Computed values

Crystal & Symmetry & Functional & Bulk elastic modulus [GPa] \\
\hline
ordered ScAl$_{0.5}$In$_{0.5}$ & Fm-3m & HSE06 & 76 \\